| Compound | Symmetry | System | Functional | Result |
|---|---|---|---|---|
| LiIn2BiSe2 (lithium indium bismuth selenide) | I-4m2, tetragonal | - | PET-OMAD-S (machine-learned potential) | volume per atom 29.5 Å³/atom |
| MgPt8 | I4/mmm | (110) surface, 11.7 Å film | HSE06 | D(E) averaged from about 0.2 eV below to about 0.2 eV above EF 0.678 states/eV per atom |